Computed values

Formula	Symmetry	Case	Functional	max. KE of any other atom (E_PKA = 35.7 eV) [eV]	max. KE of any other atom (E_PKA = 42.8 eV) [eV]	max. KE of any other atom (E_PKA = 51.4 eV) [eV]	max. KE of any other atom (E_PKA = 61.6 eV) [eV]
GaN	P6_3mc	recoiling Ga atom, wurtzite (B4), 4-fold coordinated by N, 192-atom box at 0 K, initial momentum tilted about 3° from [11-20] and 33° from the bond vector toward a neighbor, with the Ga atom 3.2 Å ahead lying 0.2 Å off the recoil axis	r²SCAN molecular dynamics	12.7	16.6	21.3	27.3